[r2SCAN on r2SCAN+rVV10 geometries] bare Ir(111), surface Ir atom (bonded to H and 9 Ir; 0.1 Å above the adsorbate-free surface's top heavy atom) beside reacted HCl (split into Cl (on Ir) and H (on Ir)), coverage 0.98 per nm² (remark: other products may be lower): initial-state Bader charge of Ir (no core hole) = -0.03 e, Bader charge on Ir in the core-hole state, including the charge of the hole = -0.22 e